DFT results

Compound, Space group, Theory, Remark, Result
cubic Ba4AgSb3O12, Im-3m, DFT-r2SCAN, -, field gradient Vzz (Ag) 0.00 ×10²¹ V/m²; field gradient Vzz (Ba) 0.24 ×10²¹ V/m²; field gradient's asymmetry (Ba) 0.00; quadrupole coupling size (Ba) 1.39 MHz; highest NQR line (Ba) 0.695 MHz; field gradient Vzz (Sb) -31.0 ×10²¹ V/m²
monoclinic phosphorus(III) oxide, P2_1/m, r²SCAN+rVV10, -, gap slope with pressure -131 meV/GPa; calculated gap slope with log volume 1.54 eV; calculated least direct gap slope with log volume 1.25 eV; hydrostatic bulk modulus 11.8 GPa
RbCeMnTe3, Cmcm, r²SCAN+rVV10 shifted to the HSE06 gap, -, refractive index at long wavelengths 2.32; electronic permittivity 5.37; refractive index at 589 nm 2.46; birefringence at long wavelengths 0.156; birefringence at 589 nm 0.212; onset of direct absorption at 1 per μm 2.48 eV
double perovskite Ba2NiOsO6, -, r²SCAN+U, -, shear modulus 67.2 GPa; Young's modulus 175 GPa; Poisson ratio 0.30; density 7.88 g/cm³; hydrostatic bulk modulus 146 GPa; universal anisotropy index 0.52
orthorhombic Y2Rh2Ga, Immm, DFT-r2SCAN, -, colour CIELAB (L*) 73; colour CIELAB (a*) 6; colour CIELAB (b*) 0.00; colour CIELAB (C*) 6
hexagonal La3NiAl3Ge2, P-62m, DFT-r2SCAN, "metallic, and in good metals electrons carry most of the heat", bulk over shear modulus 2.09; longitudinal sound speed 4.57 km/s; transverse sound speed 2.47 km/s; mean sound speed 2.76 km/s; Debye temperature 291 K; minimum lattice thermal conductivity 0.67 W/(m K)
tetragonal Sr6FeTi3O14, P4mm, r²SCAN+U, -, states at the Fermi level 0.028 per eV per atom
tetragonal AgIn4AlSe8, P-42m, r²SCAN+rVV10, -, volume 27.7 Å³/atom
triclinic C28H24Cl2CuN16O8, P-1, r²SCAN+rVV10, -, quadrupole coupling size (Cl) 1.47 MHz; highest NQR line (Cl) 0.768 MHz
Mg3Pd4In, I4/mmm, DFT-r2SCAN, -, interband ε2 (3 eV) 5.8; interband ε2 (5 eV) 4.8
triclinic Ag8Te3Se, P1, DFT-r2SCAN, -, "electrons per atom (filled shells, Ag 4d) 9.9; band centre from the valence band top (filled shells, Ag 4d) -4.32 eV; electrons per atom (filled shells, Te 5s) 1.8; band centre from the valence band top (filled shells, Te 5s) -11.45 eV; electrons per atom (filled shells, Te 5p) 4.7; band centre from the valence band top (filled shells, Te 5p) -2.82 eV"
rhombohedral Ti2MnFe3, R-3m, DFT-r2SCAN, -, states at the Fermi level 0.41 per eV per atom